Compound	Symmetry	System	Theory	Result
ZrPtZnIn	F4̄3m, No. 216	-	SevenNet-l3i5 (machine-learned potential)	lowest optical-branch frequency at the BZ center (negative for an imaginary mode) 66.71 cm^-1
stannite Cu₂HgGeS₄	I4̄2m, No. 121	-2.25% uniaxial strain parallel to [110]	r2SCAN meta-GGA	energy relative to the unstrained structure 2.764 meV/atom; uniaxial tensile stress (negative in compression) -1.958 GPa
rubidium dichloroiodide	P6₃/mmc, No. 194	-	DFT (PBEsol)	atomic volume 45.8 Å3/atom
VWTaRu	F4̄3m, No. 216	-	MS2	DOS near EF (about ±0.2 eV) 0.704 states/eV per atom